At the ωB97M-V/SMD//B3LYP-D4 level, the Si–N bond-breaking reaction between H$_{3}$PO$_{4}$ and Si(NH$_{2}$)$_{2}$F-NHSiH$_{3}$ (silicon nitride in the cluster approximation) under aqueous conditions (extra explicit waters: 3, etchant: 1 M, mechanism: associative) (remark: this method missed its lab check) shows a ΔG$_{RC}$ relative to isolated reactants (T = 25 °C) of 9.8 kJ mol⁻¹, a Gibbs free energy of the first transition state (Si-O bond formation) relative to the separated reactants at 25 °C of 10.2 kJ mol⁻¹, a Gibbs free energy at 25 °C of adduct intermediate Int1 referenced to the infinitely separated reactants of -35.9 kJ mol⁻¹, a free energy of the second transition state (2 hydrogen transfers) with respect to the isolated reactants at 25 °C of -15.8 kJ mol⁻¹, a Gibbs free energy of the second intermediate (adduct) relative to the separated reactants at 25 °C of -55.0 kJ mol⁻¹ and a ΔG(isolated reactants → TS3) at 25 °C with the Si-O bond forming in TS3 of -31.9 kJ mol⁻¹.